Simulation summary

4H-SiC, interstitial B atom, lowest formation energy configuration for each q / DFT-r2SCAN (remark: not checked against measurements) / lowest principal elastic dipole moment at charge +1 and EF = Ev (positive sign: defect expands the lattice) 1.5 eV / elastic dipole P_mid (intermediate eigenvalue, positive for outward expansion of the crystal), charge +1, EF = VBM 1.5 eV / highest principal component of the elastic dipole tensor, P_max (charge state +1, Fermi level at the valence band maximum, positive for expansion of the host) 9.3 eV
anatase TiO₂, interstitial Mg atom / DFT-r2SCAN / magnesium Bader net charge at a total defect charge of +2 1.74 e
CoCl⁻ formation through loss of neutral OH in DEA to gaseous CoCl(OH) / B2GP-PLYP-D3(BJ)//ωB97X-D3(BJ) (remark: not checked against measurements) / thermochemical reaction threshold ΔE(0 K) 2.82 eV
a-InGaZnO₄ containing one V_O (cooling rate = 3 K/ps), average of 4 O sites with 1 In, 1 Ga and 1 Zn as nearest neighbors / DFT-HSE06 (remark: a learned potential made the glass; probably too shallow; leaves out levels buried in the valence band; some of its traps are shallow in r2SCAN, and may ionise in a larger cell) / filled Kohn-Sham defect level relative to the conduction band minimum, charge 0 -1.44 eV
Si–N bond cleavage in the silicon oxynitride cluster model Si(OSiH₃)(NH₂)₂-NHSiH₃ by HF in aqueous solution, 1 M etchant, 3 more waters treated explicitly, associative channel / ωB97M-V/C-PCM//B3LYP-D4 (remark: this method missed its lab check; probably overstates the barrier, as another protonated group would leave first; ωB97M-V's Si-N barriers are far below those from measured etch rates) / Gibbs energy of activation at 25 °C taken as the largest increase from the reactants or any preceding minimum 66.1 kJ mol⁻¹ / log10(k_Eyring/s⁻¹) per bond at 25 °C with 1 mol/L etchant 1.2
gaseous TaS, name: tantalum monosulfide / PBE0-D3(BJ)//ωB97X-D3(BJ) (remark: not checked against measurements; includes a large, rough spin-orbit shift; a ground state's spin is unsure) / E(neutral) − E(anion) with both at the neutral equilibrium geometry 1.22 eV / EA (adiabatic) 1.30 eV
Al3 Ru2 in I4/mmm, off-center substitutional C at the Al site, Wyckoff position 2a of Al / r2SCAN + defect scattering theory (remark: not checked against measurements) / average residual resistivity per at.% over crystal directions, dilute limit 33.7 μΩ cm per at.% / a-axis residual resistivity per atomic percent in the dilute limit 20.5 μΩ cm per at.% / Δρ0,c per at.% in the dilute limit 60.0 μΩ cm per at.%
(332)[1-10] symmetric tilt GB in C11b-structured WSi₂ / RPBE (remark: not checked against measurements) / work of separation of the interface 2.67 J/m2
the gas-phase ion-pair formation e⁻ + AlMe3(C2H4) → AlMe3⁻ + C2H4⁺ + e⁻ / r2SCAN-D4//ωB97X-D3(BJ) (remark: not checked against measurements) / thermochemical reaction threshold ΔE(0 K) 10.44 eV
(0001) facet of a graphite crystal, one impact of a neutral 48 eV Ar atom, 0° off-normal, 0 K slab, initial line of flight 0.08 and 1.36 Å from two C atoms of the top layer, depth z positive into the slab from the outermost host atom / r2SCAN molecular dynamics (remark: one trajectory, not a mean) / projectile kinetic energy at 0.9 fs 48.03 eV / projectile kinetic energy at 5.1 fs 47.78 eV / projectile kinetic energy at 9.4 fs 45.63 eV / projectile kinetic energy at 14 fs 36.00 eV / projectile kinetic energy at 18.3 fs 18.36 eV / projectile kinetic energy at 20.5 fs 9.85 eV
aqueous conversion of [La(HO2)2(H2O)5]⁺ (distorted tricapped trigonal prismatic, singlet, ligand bound by 2 O and 2 OH, protonated at coordinated O ×2) to [La(HO2)2(H2O)6]⁺ (capped square antiprismatic, singlet, ligand bound by 2 O and 1 OH, protonated at O and coordinated O), balanced by liquid water; ligand, in any protonation state: peroxide / LC-ωPBE-D3(BJ)/SMD//B3LYP-D4 with no outer waters (remark: not checked against measurements) / standard Gibbs free energy change at 25 °C 22.2 kJ mol⁻¹
amorphous MoO₃ slab with a surface OH density of 4.1 per nm², modeling the native oxide on molybdenum, reaction SiMe3(NMe2) → SiMe3* + NMe2* (SiMe3(NMe2) = (dimethylamino)trimethylsilane), surface cell area 1.46 nm² / optB88-vdW//r2SCAN+rVV10 (remark: not checked against measurements; one patch of a glass that a learned potential made) / reaction energy from the separated reactants to the adsorbed products -1.44 eV
gas-phase reaction iPr-dad → CH3CH(CH3)NCHCHN + CH3CHCH3, iPr-dad: 1,4-diisopropyl-1,4-diazabutadiene / CCSD(T)//PBE0-D3(BJ) (remark: not checked against measurements) / enthalpy change for the reaction at 298 K 323.4 kJ mol⁻¹
the gas-phase dissociative electron attachment e⁻ + In(NMe2) → In⁻ + NMe2 / CCSD(T)//ωB97X-D3(BJ) (remark: not checked against measurements; an atom's spin-orbit lowering may be too small) / thermochemical reaction threshold ΔE(0 K) 2.23 eV
wurtzite GaN in P6₃mc, interstitial Fe atom, charge +1, spin 3/2, about C3v symmetry, nucleus: Fe with 3 N at 2.11 Å and 6 Ga at 2.29 to 2.53 Å, part of the defect and with the most spin / DFT-HSE06 (remark: transition-metal guests' couplings missed their lab check; the orbital term is left out, and may be large) / principal value of A(⁵⁷Fe) closest to zero -12.9 MHz / ⁵⁷Fe hyperfine coupling constant A2 (principal values A1, A2, A3 in order of magnitude) -17.8 MHz / principal ⁵⁷Fe hyperfine coupling constant of largest magnitude -17.8 MHz / core-polarization contribution to the ⁵⁷Fe isotropic hyperfine coupling constant -29.2 MHz
bare TiN (100) substrate, C atom (bonded to 3 H and C; one of 2 alike) of intact adsorbed acetone, coverage 0.86 × 10¹⁴ cm⁻² / r2SCAN+rVV10 / smallest bond length d(C–H) 1.09 Å / longest C–H bond length 1.10 Å / C-C bond distance 1.52 Å / height along the surface normal, measured from the adsorbate-free slab's topmost heavy atom 2.9 Å
adsorbed CF₃ on alpha-cristobalite SiO₂(101), 4.9 single SiOH/nm², coverage 0.61 per nm², reacted: split into CHOF2 (with OH from the surface, unbound) and F (on Si), 1 C-F bond opened / rev-vdW-DF2//r2SCAN+rVV10 (remark: the same calculation in r2SCAN+rVV10 missed its lab check; other products may be lower) / adsorption energy of the reacted state relative to the gas-phase molecule (negative if exothermic) -1.08 eV
dissociative electron attachment to gas-phase CFClBr₂ yielding CFClBr⁻ + Br / ωB97M-V//ωB97X-D3(BJ) (remark: not checked against measurements) / thermochemical reaction threshold ΔE(0 K) 0.27 eV
aqueous [Ni(C₄H₄O₆)(H₂O)₅] complex, octahedral, triplet, ligand bound by 1 carboxyl O, protonated at alcohol O ×2; ligand, in any protonation state: L-tartrate / B3LYP-D4/C-PCM with 12 explicit outer waters / mean coordination bond length ⟨Ni–O(carboxyl)⟩ 2.070 Å / mean Ni–O(water) bond distance 2.097 Å / number of solute–outer water hydrogen bonds with the solute as donor 7 / number of hydrogen bonds accepted from outer-sphere water molecules 5
amorphous mixed oxide of indium, gallium and zinc in the atomic proportions 1:2:1, O atom (bonded to 2 In and 1 Ga at 1.82 to 2.08 Å), quenched, defect-free, sample ID 3 / r2SCAN with semicore states (remark: such values missed their lab check; a learned potential made the glass) / C_Q (e²qQ/h) of ¹⁷O 4.92 MHz
Ca1 F2 in Fm-3m, C1 (fluorite) structure, fully relaxed tensile deformation in the [100] direction / RPBE (remark: past the first instability in r2SCAN) / tensile Cauchy stress σ at a strain of 12.5% 14.2 GPa / tensile Cauchy stress σ at a strain of 15% 16.6 GPa / tensile Cauchy stress σ at a strain of 17.5% 18.9 GPa / tensile Cauchy stress σ at a strain of 20% 21.0 GPa / tensile Cauchy stress σ at a strain of 22.5% 23.0 GPa / tensile Cauchy stress σ at a strain of 25% 24.7 GPa
I loss from cyclic CH(SiI)CHCHCHCH* to cyclic CH(Si)CHCHCHCH* and adsorbed I on Si-terminated NbSi₂(10-12) / harmonic transition-state theory on optB88-vdW//rev-vdW-DF2 (remark: the same calculation in rev-vdW-DF2 missed its lab check on barriers) / decadic logarithm of the forward rate coefficient in s⁻¹ at 200 °C 10.6 / decadic logarithm of the forward rate coefficient in s⁻¹ at 300 °C 11.3 / decadic logarithm of the forward rate coefficient in s⁻¹ at 400 °C 11.9 / log10 of the site-normalized backward rate constant in s⁻¹ at unit coverages, 300 °C 4.9
RbTe6 in C2/c, r2SCAN structure, axes b < a < c / LAK + Boltzmann transport with a constant mean free path (remark: not checked against measurements; without dispersion, so weakly bound layers or chains may lie too far apart) / Δρ⊥/ρ0 (orbital, averaged over three axes, Bλ = 100 T·nm) 2.5 % / Δρ⊥/ρ0 (orbital, averaged over three axes, Bλ = 1000 T·nm) 120 % / orbital magnetoresistance with field parallel to current (average of three axes, B times mean free path = 100 T nm) 1.4 % / orbital magnetoresistance with field parallel to current (average of three axes, B times mean free path = 1000 T nm) 51 %
the reaction SiH4* → SiH3* + H* on Mo(110) precovered with 7.1 F per nm², 1.12 nm² cell / rev-vdW-DF2 (remark: this method missed its lab check on clean surfaces' barriers; the layer rearranges into a higher form than its reference, and a lower one may exist; an adsorbed state may be short-lived) / activation barrier for the back reaction starting from separately adsorbed products 0.25 eV
Al1 Ru1 in Pm-3m, H atoms randomly occupying interstitial sites, 2.8 defects per 100 lattice sites / DFT-PBEsol / atomic RMSD from ideal lattice sites 0.03 Å / largest principal strain against the perfect crystal at equal volume (in any cell, uncertain by up to 2 points) 0.1 % / average CN (interstitial–Al) 2 / average CN (interstitial–Ru) 2
cubic BAs in F-43m, Zn replacing B, charge -1, atom: B with 4 As at 2.05 to 2.08 Å, 3.4 Å from the defect / r2SCAN ΔSCF (remark: such values missed their lab check, which had only other elements) / ΔBE(B 1s) vs. defect-free bulk -0.43 eV / B 1s initial-state CLS vs. defect-free bulk -0.43 eV / final-state contribution to the B 1s core-level shift relative to the perfect crystal 0.00 eV
vacuum-separated ZrO₂ (110) slab containing 8 cation planes and constructed from the tetragonal structure (space group P42/nmc), indexed with a = 3.6 Å, b = 3.6 Å, c = 5.2 Å, slab cell relaxed in plane, per-area values normalized to the as-cut area, no adsorbates / HSE06 on r2SCAN+rVV10 geometries (remark: this method missed its lab check; the k-mesh can miss a band edge) / ionization energy from the bulk VBM averaged over both surfaces 8.93 eV
AlN(0001), with three F for every four top Al atoms, reaction AlCl2* + F* + SiCl4(g) → AlCl3* + SiFCl3(g) at a top Al atom (originally bonded to 3 N and 3 F), 1.33 nm² cell / HSE06-D3(BJ)//r2SCAN+rVV10 (remark: not checked against measurements; the polar slab has an unscreened field) / energy change on ligand uptake -0.61 eV
gaseous GaMe2Br, name: bromodimethylgallium / ωB97M-V//ωB97X-D3(BJ) (remark: not checked against measurements) / AIE 9.31 eV / EA (adiabatic) 0.50 eV / VDE of the anion 1.55 eV
hydrogenated amorphous carbon (a-C:H, 36 at.% H, C₉₆H₅₄ cell), one triplet O2 molecule, at the bottleneck of one cell, 23-membered C ring, centered 1.54 Å from the nearest atom of the unperturbed glass, shortest contact O–H 2.02 Å / PBE0-D3(BJ) on r2SCAN+rVV10 geometries (remark: not checked against measurements; the glass is a bond-switching model; the search can miss sites where the gas takes an electron or reacts; the top is approximate, as no saddle converged) / ETS − E_gas for permeation (TS: highest point of the easiest path through the glass, gas: free-gas reference state) 1.54 eV / diffusion barrier (highest point on the lowest-barrier path through the glass, relative to the lowest-energy site) 1.28 eV
AgO in P42/mmc, r2SCAN structure / r2SCAN + Boltzmann transport with a constant mean free path (remark: this method missed its lab check; the bands' parts of the mean Hall coefficient nearly cancel, so unequal scattering could change even its sign) / ordinary low-field Hall coefficient RH for B ∥ a at 295 K (negative for electrons) -2.04 ×10⁻¹⁰ m³/C / ordinary Hall coefficient R0 in the low-field limit (T = 295 K, H ∥ c, negative for electrons) 1.30 ×10⁻¹⁰ m³/C / direction-averaged initial slope dρ_H/dB of the ordinary Hall resistivity at 295 K (negative if electron-like) -0.926 ×10⁻¹⁰ m³/C
the reactant complex of the gas-phase protolysis Ni(tmeda)Cl2 + CH3OH → Ni(tmeda)(CH3O)Cl + HCl, triplet; tmeda: tetramethylethylenediamine / r2SCAN-D4//ωB97X-D3(BJ) (remark: not checked against measurements) / H(298 K) − ΣH(free reactants, 298 K) -56.5 kJ mol⁻¹